Calculated properties

formula	space group	system	theory	remark	result
Ta2V4O9	Pbcn	-	r2SCAN+U with independent particles and r2SCAN+U's gap, at long wavelengths	-	zero-frequency birefringence at the independent-particle level 0.099; independent-particle refractive index in the long-wavelength limit 2.49
Al1 Ga1 Li2 Mg2 N4	P2_1	-	r2SCAN+rVV10	-	mass per unit volume 3.61 g/cc; decomposition energy (negative if stable) 36 meV per atom; atomisation energy per atom 4.23 eV/atom
As1 Cd2 I3 Zn1	Pm	-	r2SCAN+rVV10	-	B0 21 GPa
Fe4 Mn1 Y1	F-43m	-	phonons alone in PBEsol, with the spins held in order, at 300 K	relaxed again to a volume 10% smaller than its try's	electron-phonon resistivity ρe-ph at T = 300 K 34.22 μΩ-cm; electronic mean free path ℓ (300 K, phonon scattering only) 3.4 nm
Co4 Cr2 O9	P-3c1	-	r²SCAN	-	atomic volume 9 Å³ per atom
Be4TeO7	P63mc	-	HSEsol	-	magnetic moment 0.0 μB/atom
Tl2MgNiAl10F36	P-1	temperature: 300	Boltzmann equation in r2SCAN	-	mean relative phonon linewidth at 300 K (r2SCAN) 2.3 %; off-diagonal share of the lattice thermal conductivity at 300 K from r2SCAN Boltzmann transport 36.98 %
H1 La1 N2 Si1	Pca2_1	-	PBEsol	-	theoretical electronic band gap 1.5 eV
Ge2 O3 Se1	C2	-	r2SCAN with independent particles and HSE06's gap	-	νd 25.0; spread in the absorption edge across light polarizations 0.94 eV; independent-particle electronic dielectric constant 3.66; photovoltaic efficiency limit for an absorber thickness of 500 nm 0.3 %; optical absorption coefficient α at 589 nm 0.00 per μm
Be2 P4 Si1 Sn1	P-4m2	-	HSE06	-	min[E_CB2(k) − E_CB1(k)] for k near the CBM (HSE06, up to 5 eV) 0.43 eV
In1 Nb4 Zr2	I4/mmm	-	PBEsol	-	ωln 13.0 meV; clean-limit London penetration depth 58 nm; ξ_clean 24 nm; superconducting gap variation over the Fermi surface 38 %; electron–phonon coupling constant times mean square phonon energy 266 meV²
ordered ScSe0.75S0.25	P-3m1	(10-12) surface	r²SCAN	-	work function Φ 3.1 eV
O1 Se1 Si1	I2_12_12_1	-	r2SCAN+rVV10	-	heat of formation -1.6 eV/atom
β-Y2Si2O7	-	-	r²SCAN	-	r2SCAN-calculated ε_inf 3.06
Mo2 S6 W1	Cmcm	temperature: 300	r2SCAN+rVV10	-	κL along the highest-κ direction at 300 K (r2SCAN, BTE) 69.86 W/(m·K); average lattice thermal conductivity κL at 300 K without isotope scattering (Boltzmann transport equation, r2SCAN) 51.81 W/(m·K); Γ_4ph/Γ_total of heat-carrying phonons at 300 K (r2SCAN, BTE) 1.6 %; phonon mean free path at 50% cumulative lattice thermal conductivity at 300 K (BTE, r2SCAN) 180.2 nm; κ_lat along the a axis at 300 K from the phonon Boltzmann equation in r2SCAN 67.66 W/(m·K); lattice thermal conductivity along the b axis at 300 K (BTE, r2SCAN) 69.86 W/(m·K)
Na3 O4 P1	Pmn2_1	-	r²SCAN	-	shear elastic modulus 21 GPa; Young's modulus of elasticity 55 GPa